formula & symmetry & case & functional & result \\
\hline
YSc$_{2}$SbO$_{7}$ & #63 & oxygen self-interstitial & r2SCAN, against HSE06's band edges & donor level below the CBM 4.51 eV; acceptor ionization energy ΔE$_{A}$ from the valence band edge 1.97 eV; deepest defect level measured from the nearest band edge 1.97 eV \\
HfTi3O8 & P21 & (102) surface & r²SCAN & ionization energy 7.52 eV \\
Sr$_{3}$LaMnCrO$_{8}$ & #38 & - & r2SCAN+U & G 87 GPa; Young's modulus 219 GPa \\
BaSrPt & R-3m & - & a learned potential, on slabs that it relaxed and DFT didn't & mean surface energy γ of the equilibrium morphology (slabs relaxed by ML force field, not by DFT) 0.41 J/m2; Wulff area fraction of the main facet family from slabs relaxed with a machine-learning potential but not with DFT 41 %; flatness of the Wulff polyhedron based on surface slabs relaxed only with a machine-learned force field 1.98; Wulff shape elongation (MLIP-relaxed slabs, no DFT relaxation) 1; equilibrium morphology sphericity (slabs optimised by ML potential, not by DFT) 0.85 \\
Sr$_{4}$CuFe$_{3}$O$_{12}$ & #229 & neutral missing oxygen atom, oxygen-rich environment & r²SCAN & energy of formation 0.17 eV \\
SnP$_{2}$O$_{7}$ & #19 & - & r2SCAN+rVV10 & mass per unit volume 3.59 g cm⁻³; energy relative to the most stable decomposition products 47 meV per atom; cohesive energy per atom 5.28 eV per atom \\
MoTc$_{2}$B & #63 & - & r²SCAN & cell volume per atom 12.3 Å³/atom \\
CaZrSb$_{2}$ (10-10) surface & #164 & - & r²SCAN & vacuum work function 4.53 eV \\
AgAl5S8 & R-3m & - & r2SCAN+rVV10 & cell volume per atom 18.4 Å³/atom \\
HgCd3Ta4O14 & C2/m & - & HSE & computed minimum vertical gap between the valence and conduction bands 3.32 eV; mass per unit volume 8.74 g cm⁻³; energy relative to the most stable decomposition products 39 meV per atom \\
TiRe$_{4}$N$_{3}$ & #187 & - & r²SCAN & G 237 GPa; Young's modulus 590 GPa \\
CsBiTeS & P21/c & - & r2SCAN+rVV10 & cell volume per atom 36.0 Å³/atom \\